First-principles data

When the reaction O-B(OEt)2* + H2O → O-B(OH)(OEt)* + EtOH (co-reactant's ligand exchange; following O-H* + B(OEt)3 → O-B(OEt)2* + EtOH; the grafted B is bonded to one O of the surface) on α-cristobalite SiO2(101) with a single-silanol density of 4.9 nm⁻² (1.63 nm² cell) is calculated with RPBE//r2SCAN+rVV10 (remark: r2SCAN+rVV10 missed its lab check on barriers), the activation barrier (from the adsorbed state) is 0.95 eV, the transition-state energy (relative to the separated reactants) is 0.55 eV, the reverse barrier (from the adsorbed products) is 0.88 eV and the overall barrier (largest rise from any state to a later one, desorption included) is 0.95 eV.
We ran r2SCAN+rVV10 on a substitutional C impurity at the S site in ordered GeSe0.25S0.75 [P-1, #2] (an ordered alloy, on the 2i site with 3 Ge neighbours at a mean 2.43 Å) and found that its Bader charge of the C atom (defect charge 0) is -1.29 e, its Bader charge of the C atom (defect charge -1) is -1.46 e and its Bader charge of the C atom (defect charge -2) is -1.52 e.
When aqueous-phase Si–N bond scission by F⁻/NH4⁺ in the SiN_x model cluster Si(NHSiH3)2(NH2)-NHSiH3 (3 further explicit waters, etchant at 1 mol/L, its parts already together, associative path) is calculated with ωB97M-V/SMD//B3LYP-D4 (remark: this method missed its lab check; probably overstates the barrier, as another protonated group would leave first; ωB97M-V's Si-N barriers are far below those from measured etch rates), the Gibbs energy barrier at 25 °C (largest rise from the reactants or any minimum reached first) is 57.7 kJ/mol and the log10 of the Eyring rate per bond in s⁻¹ (25 °C, 1 mol/L of preassociated etchant) is 2.7.
When a substitutional Pt impurity at the Ta site in Ta2N [P-31m, #162] is calculated with PBEsol on r2SCAN geometries (remark: not checked against measurements), the solution energy (against bulk Pt and bulk Ta) is 2.54 eV.
When the reaction 1/2 O2(g) → O(surface) on diamond(100)-(2×1), with one H on each dimer atom, after adsorbing 2.0 O per nm² (1.01 nm² cell) is calculated with r2SCAN+rVV10 (remark: this method missed its lab check on metals; a rebuilt layer, which a real surface needn't reach), the mean reaction energy (from zero up to this coverage) is -1.79 eV and the mean reaction energy (from 1.0 per nm² up to this coverage) is -1.82 eV.
We ran GGA-PBEsol on a 3-atom Mg cluster on Si(100)-(2×1), with one H on each dimer atom (unreacted with the surface) (remark: the same calculation in r2SCAN+rVV10 missed its lab check) and found that its energy of the heaped or upright form less the flat-lying form is 0.22 eV.
When the reaction HMe-amd* → Me-amd* + H* on Al-terminated NiAl(100) (HMe-amd: N,N'-dimethylacetamidine, Me-amd: N,N'-dimethylacetamidinate) is calculated with harmonic transition-state theory on RPBE//rev-vdW-DF2, the log10 of the forward rate constant in s⁻¹ (200 °C) is 3.9, the log10 of the forward rate constant in s⁻¹ (300 °C) is 5.6, the log10 of the forward rate constant in s⁻¹ (400 °C) is 6.8, the log10 of the backward rate constant in s⁻¹ (300 °C, per site at unit coverages) is 1.3 and the log10 of the reaction probability per collision from the gas (300 °C) is -0.3.
We ran HSE06 on r2SCAN geometries on cubic BN (F-43m) with Si on 3.12% of the N sites (2.7×10²¹ cm⁻³) (periodic array of neutral dopants, at the undoped r2SCAN lattice, site symmetry 3m, no spin-orbit coupling) (remark: not checked against measurements) and found that its computed band gap of the undoped host is 5.785 eV.
When an O atom (bonded to 4 Zn at 1.92 to 2.00 Å) (the higher in coupling of 2 such) in amorphous Ga-Zn oxide (Ga:Zn = 1:5) (defect-free, quenched sample 7) is calculated with r2SCAN with semicore states (remark: such values missed their lab check; a learned potential made the glass), the quadrupole coupling C_Q of ¹⁷O is 4.06 MHz.
When Ir(EtCp)(chd) adsorbed on Ir(100) (chd: 1,3-cyclohexadiene) is calculated with r2SCAN+rVV10//rev-vdW-DF2 (remark: the same calculation in rev-vdW-DF2 missed its lab check; an adsorbed state has a lower form, perhaps behind a barrier), the adsorption energy (negative if bound) is -1.98 eV and the formation energy (against Ir(s), CH4(g) and H2(g)) is 13.92 eV.
We ran r²SCAN on an O atom (bonded to 3 In and 2 Zn; to 3 In and 1 Zn without the defect; 3.66 Å from the defect) at interstitial H (charge +1; as a hydroxyl; nearest metals Zn at 2.5 Å, Zn at 2.5 Å, Zn at 2.5 Å, In at 2.7 Å and In at 2.8 Å) in amorphous In-Zn mixed oxide with a molar In-to-Zn ratio of 1:1 (remark: not checked against measurements; a learned potential made the glass; includes a lasting rearrangement of the glass; without the cell's charged background, about 0.2 eV higher per unit of positive charge; with the core hole its sign may differ) and found that its initial-state O 1s binding-energy shift (relative to its element's mean in the defect-free film) is 0.28 eV and its initial-state O 1s binding-energy shift (relative to the same atom without the defect) is 0.42 eV.
We ran r2SCAN+rVV10 on the ligand transfer F* + SiCl4 → Cl* + SiFCl3, which hands Cl to a top In atom (originally bonded to 3 O and 3 F) on fluorinated bixbyite In2O3(111), with 3.4 F per nm² (1.78 nm² cell) (remark: the reagent may bind far more strongly at the surface's O) and found that its zero-point correction to the activation barrier (from the adsorbed state) is 0.01 eV and its zero-point correction to the adsorption energy before reaction is 0.02 eV.
When an In atom (bonded to 5 O; to 4 O without the defect; 3.41 Å from the defect) at an O vacancy (charge +2; the missing O was bonded to 1 In and 2 Ga; nearest metals In at 2.2 Å, Ga at 2.4 Å, Ga at 2.8 Å, In at 2.9 Å and In at 3.4 Å) in amorphous In-Ga mixed oxide with a molar In-to-Ga ratio of 1:1 is calculated with HSE06 on r2SCAN geometries (remark: such values missed their lab check, which had only other elements; a learned potential made the glass; includes a lasting rearrangement of the glass), the quadrupole coupling C_Q of ¹¹⁵In is 303 MHz.
When a Ga atom (bonded to 4 O at 1.83 to 1.87 Å) (the 3rd highest in coupling of 3 such) in amorphous Ga-Zn mixed oxide with a molar Ga-to-Zn ratio of 5:1 (defect-free, quenched sample 4) is calculated with r2SCAN with semicore states (remark: such values missed their lab check; a learned potential made the glass), the quadrupole coupling C_Q of ⁷¹Ga is -18.3 MHz.
We ran transition-state theory with Eckart tunneling on r2SCAN-D4//ωB97X-D3(BJ) (ωB97X-V for some structures) on the gas-phase silylation Ni(tmeda)Cl2 + SiHCl3 → Ni(SiCl3)(tmeda)Cl + HCl (tmeda: tetramethylethylenediamine) (remark: not checked against measurements) and found that its log10 of the rate constant in cm³ molecule⁻¹ s⁻¹ (100 °C, high-pressure limit) is -29.8, its log10 of the rate constant in cm³ molecule⁻¹ s⁻¹ (200 °C, high-pressure limit) is -26.8, its log10 of the rate constant in cm³ molecule⁻¹ s⁻¹ (300 °C, high-pressure limit) is -24.8 and its log10 of the rate constant in cm³ molecule⁻¹ s⁻¹ (400 °C, high-pressure limit) is -23.4.
We ran detailed balance with unit sticking on r2SCAN+rVV10//rev-vdW-DF2 on CO adsorbed on Al/Cu-terminated η2-CuAl(001) (axes b < c < a) (remark: the same calculation in rev-vdW-DF2 missed its lab check on binding energies) and found that its log10 of the desorption rate constant in s⁻¹ (200 °C) is 7.4, its log10 of the desorption rate constant in s⁻¹ (300 °C) is 8.7 and its log10 of the desorption rate constant in s⁻¹ (400 °C) is 9.6.
We ran HSE06 on F on O's site next to La on Hf's site in HfZrO4 [Pc] (polar orthorhombic phase, Hf and Zr in alternate (001) planes, charge +1, spin 1/2, on the O site with 1 Hf and 2 Zr at a mean 2.11 Å, about C1 symmetry, nucleus: O with 1 O at 2.07 Å, 2 Hf at 2.20 to 2.25 Å and 2 Zr at 2.21 to 2.35 Å, 2.07 Å from the atom with the most spin) (remark: a lower, rearranged state exists) and found that its net p spin on the atom (in its PAW sphere) is 0.351 electrons.
We ran r2SCAN on HSE06 geometries on a complex of a substitutional N impurity at the O site and a substitutional P impurity at the Si site in zircon-type HfSiO4 (charge -1, spin 1/2, about C1 symmetry, nucleus: N with 1 P at 1.56 Å and 2 Hf at 2.10 to 2.20 Å, part of the defect, 4.35 Å from the atom with the most spin) (remark: this charge is never the stable one) and found that its quadrupole coupling eQVzz/h of ¹⁴N is 1.53 MHz and its net spin on the atom (in its Voronoi cell) is 0.001 electrons.
When solute Mg atoms in Nb2N [P-31m, #162] (rich limits set by the pure elements or spontaneous vacancies, ignoring other compounds) is calculated with r²SCAN (remark: this method missed its lab check), the equilibrium activation energy of diffusion by Nb vacancies, from its most stable site (Nb-rich) is 6.13 eV and the equilibrium activation energy of diffusion by Nb vacancies, from its most stable site (N-rich) is 4.55 eV.
When a complex of a substitutional B impurity at the Si site and interstitial O in 4H-SiC [P63mc, #186] (4H polytype, charge -1, Cs symmetry, local vibrational mode: the 2nd highest of 5, mostly of atoms other than the defect's B and O) is calculated with PBEsol at r2SCAN's lattice (remark: may lie within the host's longitudinal optical band), the harmonic wavenumber is 975 cm-1.
When the aqueous oxidation of the Si-Si bond of Si(OH)3-SiH2CH3 (a cluster model of carbon-doped silicon) by peracetic acid (3 further explicit waters, etchant at 1 mol/L, multistep oxidation) is calculated with LC-ωPBE-D3(BJ)/SMD//B3LYP-D4 (remark: this method missed its lab check), the Gibbs energy barrier at 25 °C (largest rise from the reactants or any minimum reached first) is 90.9 kJ/mol and the log10 of the Eyring rate per bond in s⁻¹ (25 °C, 1 mol/L of etchant) is -3.1.
When a Si atom (bonded to F and 3 C) of intact adsorbed SiMe3F on uncovered (110) face of molybdenum (coverage 0.89 per nm²) is calculated with r2SCAN ΔSCF on r2SCAN+rVV10 geometries (remark: not checked against measurements; at best metastable, as a reacted form is lower), the initial-state part of the Si 2p3/2 shift (relative to Si bonded to F and 3 C in gaseous SiMe3F, after adding the adsorbate-free surface's work function) is 1.37 eV.
When In on As's site near the interface of HfO2 on In-terminated InAs(001) (5.0 Å into the InAs from interface 2, the lower cation-terminated (001) face of InAs against HfO2, at a site bonded to 4 In) is calculated with HSE06 (remark: one site in one model), the net spin moment (charge state -1) is 1 μB, the length of the In atom's shortest bond, to In (charge state -1) is 2.696 Å, the intrinsic atomic orbital (IAO) charge of the In atom (charge state -1) is -0.27 e and the largest Hirshfeld spin of one atom, on In (charge state -1) is 0.24 μB.
When gaseous Zn(OEt) (name: ethoxozinc) is calculated with G0W0@ωB97X-D3(BJ)//ωB97X-D3(BJ) (remark: not checked against measurements), the binding energy of occupied level 7 (counted from the highest, with levels of like energy grouped) is 15.0 eV, the binding energy of occupied level 8 (counted from the highest, with levels of like energy grouped) is 15.8 eV, the binding energy of occupied level 9 (counted from the highest, with levels of like energy grouped) is 17.3 eV, the binding energy of occupied level 10 (counted from the highest, with levels of like energy grouped) is 17.3 eV, the binding energy of occupied level 11 (counted from the highest, with levels of like energy grouped) is 20.1 eV and the binding energy of occupied level 12 (counted from the highest, with levels of like energy grouped) is 23.7 eV.
We ran CCSD(T)//ωB97X-D3(BJ) on gaseous AlMe2(CH2SiMe3) (name: dimethyl(trimethylsilylmethyl)aluminium) and found that its vertical ionization energy is 9.15 eV and its adiabatic ionization energy is 8.32 eV.
When helium trapped by the silicon vacancy in Pd2Si [P-62m, #189] (the lowest of the inequivalent Si sites) is calculated with r²SCAN (remark: not checked against measurements), the log10 of the vacancies per host atom needed to trap half of the He (100 °C) is -14.7, the log10 of the vacancies per host atom needed to trap half of the He (400 °C) is -8.6 and the log10 of the vacancies per host atom needed to trap half of the He (800 °C) is -5.7.
We ran HSE06 on r2SCAN geometries on an O atom (bonded to 3 Ga; 3.91 Å from the defect) at an O vacancy holding one H (charge +1; as H on metal; the missing O was bonded to 3 Ga; nearest metals Ga at 1.9 Å, Ga at 2.2 Å, Ga at 2.5 Å, Ga at 3.4 Å and Ga at 3.4 Å) in amorphous In-Ga mixed oxide with a molar In-to-Ga ratio of 1:5 (remark: such values missed their lab check; a learned potential made the glass; includes a lasting rearrangement of the glass) and found that its quadrupole coupling C_Q of ¹⁷O is 6.28 MHz.
We ran ωB97M-V//r2SCAN+rVV10 on the ligand transfer F* + SnCl4 → Cl* + SnFCl3, which hands Cl to a top Mg atom (originally bonded to 5 F) on MgF2(110) (1.58 nm² cell) (remark: r2SCAN+rVV10 missed its lab check on barriers; a higher saddle may lie on the way; a lower path may exist; the saddle may be that of another motion) and found that its activation barrier (from the adsorbed state) is 0.65 eV, its transition-state energy (relative to the separated reactants) is -0.64 eV and its reverse barrier (from the adsorbed products) is 0.28 eV.
We ran HSE06 on Be and Ge co-doped wurtzite GaN (16.7% and 16.7% of cation sites, respectively) (stress-free, one quasi-random Ga32Be8Ge8N48 cell) (remark: not checked against measurements) and found that its static permittivity perpendicular to c (at fixed strain) is 9.73 and its static permittivity along c (at fixed strain) is 10.71.
We ran r2SCAN on HSE06 geometries on a complex of a substitutional O impurity at the N site and a substitutional O impurity at the N site in h-BN [P63/mmc, #194] (at the measured lattice, charge +1, spin 1/2, about Cs symmetry, nucleus: N with 3 B at 1.44 to 1.46 Å, 1.46 Å from the atom with the most spin) and found that its quadrupole coupling eQVzz/h of ¹⁴N is -0.75 MHz and its net spin on the atom (in its Voronoi cell) is 0.031 electrons.
We ran BEEF-vdW on rev-vdW-DF2 geometries on an ordered monolayer of the phosphonic acid C11H26NO3P (R-PO(OH)2 → RPO3H* + ½ H2, R = 11-aminoundecyl) on clean W(110) single-crystal surface (4.72 molecules per nm², 1 per cell) (remark: not checked against measurements) and found that its reaction energy per molecule (from the uncoated surface and the gas, negative if favourable) is -3.13 eV and its work function of the uncoated surface is 5.07 eV.
When one Mg atom on free-standing monolayer 1T-SnS2 with one S vacancy in the upper face is calculated with rev-vdW-DF2 on r2SCAN+rVV10 geometries (remark: the same calculation in r2SCAN+rVV10 missed its lab check; a lower state that displaces an atom of the sheet isn't counted), the binding energy (at its deepest site, against the free atom, positive if bound) is 2.71 eV and the energy relative to an adatom on the pristine sheet (at its deepest site) is -0.56 eV.